Simulation summary

Calculations on Al2PBi [I-42d] with DFT-HSE06 yield a theoretical electronic band gap of 1.46 eV. With PET-OMat-S (machine-learned potential), we obtain for D022 NbPd3 [I4/mmm] (-1.5% biaxial strain in the (110) plane) an E(ε) − E(0) of 7.452 meV/atom and a direction-averaged in-plane stress σ_ip (positive for tension) of -5.170 GPa. With DFT-HSE06, we obtain for Cd8S2Te3Se3 [P1] a formation energy per atom of -0.70 eV per atom. Calculations on Mn2LuSi2 [I4/mmm] with TM yield an average DOS within approximately ±0.2 eV of the Fermi level of 0.536 states/eV per atom, a near-E_F spin polarization of -12.12 % and a highest spin moment of any atom of 1.910 Bohr magnetons. With SOGGA11, we obtain for Ag5Hf [P-62m] an average DOS within approximately ±0.2 eV of the Fermi level of 0.645 states/eV per atom. With PET-OMat-S (machine-learned potential), we obtain for InSbS4 [I-4] a formation energy per atom of -0.23 eV per atom. Calculations on SnHfO4 [Cmmm] (under an applied pressure of 5 GPa) with DFT-PBEsol (remark: without LO-TO splitting) yield a maximum zone-center phonon frequency (no LO-TO splitting) of 788 cm^-1. With DFT (LDA), we obtain for Ge3TeSe8 [R-3m] an average DOS within approximately ±0.4 eV of the Fermi level of 0.322 states/eV per atom. Calculations on ZnPd2Mg [Fm-3m] with PET-OMAD-S (machine-learned potential) yield a stiffness matrix element C11 of 106.8 GPa, a stiffness matrix element C12 of 130.4 GPa and a stiffness matrix element C44 of 74.44 GPa. Calculations on SiCl4 [C2/c] (under an applied pressure of 3 GPa) with B3PW91 yield a theoretical electronic band gap of 7.49 eV. With DFT-r2SCAN, we obtain for MgNbIrNi [F-43m] an average DOS within approximately ±0.2 eV of the Fermi level of 0.741 states/eV per atom, a Fermi-surface average of v_F of 3.462 10⁵ m/s, an intraband plasma frequency ω_p (isotropic average) of 4.209 eV and a ρ × λ (directional average) of 10.80 10⁻¹⁶ Ω m². With optB88-vdW, we obtain for MgPb2SSe2 [Imm2] (uniaxially strained by +1.5% along [100], zero transverse strain) an E(ε) − E(0) of 1.748 meV/atom and a uniaxial stress σ (positive in tension) of 1.397 GPa. Calculations on La2MgCa [Pmm2] with DFT-r2SCAN yield a lattice parameter a of 3.700 Å, a b lattice parameter of 4.921 Å, a lattice parameter c of 7.535 Å, a ρ of 4.142 g/cm³ and an average nearest-neighbor distance ⟨d_NN⟩ of 3.470 Å. With DFT-r2SCAN, we obtain for Al3Ag [Pmmm] (remark: doubtful) a Fermi-surface average of v_F of 11.96 10⁵ m/s. With DFT-r2SCAN, we obtain for Ba3CaTa2O9 [P-3m1] (+3% shear strain between [1-100] and [11-20]) a static k value of 50.4. As measured, unstrained Ba3CaTa2O9 (perovskite, P-3m1) has a static permittivity of 30 (ceramic, microwave, 7 GHz). With SevenNet-l3i5 (machine-learned potential), we obtain for Pb2GeSSe2 [Imm2] (remark: without LO-TO splitting) a maximum zone-center phonon frequency (no LO-TO splitting) of 179 cm^-1. With optPBE-vdW, we obtain for RhCuMo2 [I4/mmm] (in the unit cell of Mo2IrRh) a theoretical electronic band gap of 0.00 eV. Calculations on BaSr2CaS4 [Cmmm] with DFT-PBEsol yield a formation energy per atom of -2.18 eV per atom. With TM, we obtain for ZnSr2Te2F2 [P-4m2] (+3.6% isotropic strain within the (100) plane) (remark: doubtful: the cell may not be fully relaxed) an E(ε) − E(0) of 19.03 meV/atom. With mBEEF, we obtain for Cu2SrO3 [Cmmm] (under an applied pressure of 10 GPa) an average DOS within approximately ±0.4 eV of the Fermi level of 0.288 states/eV per atom. With MGGAC, we obtain for ZnSiAs2 [R3m] (under an applied pressure of 6 GPa) a theoretical electronic band gap of 0.00 eV. Experimentally, ZnSiAs2 (chalcopyrite, I-42d) at ambient pressure has a band gap of 1.7 eV (298 K). Calculations on SnCN2 [P6_3/mmc] with DFT-PBEsol yield an average DOS within approximately ±0.2 eV of the Fermi level of 0.059 states/eV per atom, a Voigt–Reuss–Hill shear modulus of 18.38 GPa, a Young's modulus (Voigt–Reuss–Hill average) of 50.20 GPa, a stiffness matrix element C11 of 76.00 GPa, a stiffness matrix element C12 of 43.89 GPa and a stiffness matrix element C13 of 54.35 GPa. With PET-OMAD-S (machine-learned potential), we obtain for BiZrTi [I4/mmm] a bulk modulus B_0 of 91 GPa. Calculations on Ga2Cu2Se3Te [C2] with DFT (LDA) (remark: doubtful: it includes the strain energy of another functional's geometry) yield a formation energy per atom of -0.37 eV per atom.